Calculated properties

Si dangling bond back-bonded to three Si atoms near the HfO$_2$/Si(001) interface, 0.7 Å into the Si from interface 2, the lower (001) face of Si against HfO2, total charge 0, reaction: Si• + HF → Si-F + H
functional: RPBE + transition-state theory with a kT/h prefactor
remark: one path at one site in one model; the released atom ends up bonded, not free; more than one step, with one saddle converged; a carrier stays in the bands, so the reacting atoms have another charge; not checked against measurements
log10 of the reverse-reaction rate per second with zero-point vibrational energy correction, 125 °C: 1.9
log10 of the reverse-reaction rate per second with zero-point vibrational energy correction, 400 °C: 6.6

an O vacancy near the interface of amorphous SiO2 on monolayer MoS2, 8.0 Å into the amorphous SiO2 from interface 1, total charge 0, reaction: Si-Si + a free H atom → Si• + H-Si, or a bridge of H
functional: RPBE + transition-state theory with a kT/h prefactor
remark: one path at one site in one model; may include a change elsewhere in the stack; not checked against measurements
log10 of the reverse-reaction rate per second with zero-point vibrational energy correction, 125 °C: -10.5
log10 of the reverse-reaction rate per second with zero-point vibrational energy correction, 400 °C: -0.7

SiO$_2$ on pseudomorphic Si$_{0.5}$Ge$_{0.5}$(001) with the in-plane lattice constant of Si, Si dangling bond (backed by two Si and one Ge, a centre of the Pb family) near the interface, 0.9 Å into the Si0.5Ge0.5 from interface 1, total charge 0, reaction: Si• + NH3 → Si-NH2 + H
functional: HSE06 + transition-state theory with a kT/h prefactor
remark: one path at one site in one model; the bonds that change differ from those named; the released atom ends up bonded, not free; may include a change elsewhere in the stack; the products have a lower arrangement; not checked against measurements
log10 of the reverse-reaction rate per second with zero-point vibrational energy correction, 125 °C: 6.3
log10 of the reverse-reaction rate per second with zero-point vibrational energy correction, 400 °C: 9.2

normal As–As bond in the vicinity of the In$_{0.5}$Ga$_{0.5}$As(001)/Al$_2$O$_3$ interface (In$_{0.5}$Ga$_{0.5}$As with As termination), 1.2 Å into the In0.5Ga0.5As from interface 1, the upper As-terminated (001) face of In0.5Ga0.5As against Al2O3, total charge 0, reaction: among the atoms of As-As + NH3, a step that breaks As-Al, O-Al and N-H and forms As-H
functional: HSE06 + transition-state theory with a kT/h prefactor
remark: one path at one site in one model; a more direct path may be much lower; the products have a lower arrangement; not checked against measurements
log10 of the reverse-reaction rate per second with zero-point vibrational energy correction, 125 °C: 1.5
log10 of the reverse-reaction rate per second with zero-point vibrational energy correction, 400 °C: 6.4

Si dangling bond back-bonded to three O atoms near the interface of SiO$_2$ on Si$_{0.75}$Ge$_{0.25}$(001) strained to Si, 3.6 Å into the amorphous SiO2 from interface 2, total charge 0, reaction: Si-H + H2S → Si-SH + H2
functional: r2SCAN+rVV10 + transition-state theory with a kT/h prefactor
remark: one path at one site in one model; the products have a lower arrangement; not checked against measurements
log10 of the reverse-reaction rate per second with zero-point vibrational energy correction, 125 °C: -11.7
log10 of the reverse-reaction rate per second with zero-point vibrational energy correction, 400 °C: -1.4

•Si≡Si_2O defect in the near-interface region of HfO$_2$/SiO$_2$ on (001)-oriented Si (structural model 2), 0.5 Å into the Si from interface 1, the upper (001) face of Si against SiO2, total charge 0, reaction: Si• + HF → Si-F + H
functional: r2SCAN+rVV10 + transition-state theory with a kT/h prefactor
remark: one path at one site in one model; the released atom ends up bonded, not free; not checked against measurements
log10 of the reverse-reaction rate per second with zero-point vibrational energy correction, 125 °C: -24.4
log10 of the reverse-reaction rate per second with zero-point vibrational energy correction, 400 °C: -8.9

a Ge dangling bond (backed by three Ge) near the interface of SiO2 on Ge(001), 1.1 Å into the Ge from interface 2, total charge +1, reaction: Ge-H → bare Ge + H in a nearby bond
functional: HISS + transition-state theory with a kT/h prefactor
remark: one path at one site in one model; the products have a lower arrangement; a carrier stays in the bands, so the reacting atoms have another charge; not checked against measurements
log10 of the reverse-reaction rate per second with zero-point vibrational energy correction, 125 °C: 5.0
log10 of the reverse-reaction rate per second with zero-point vibrational energy correction, 400 °C: 8.5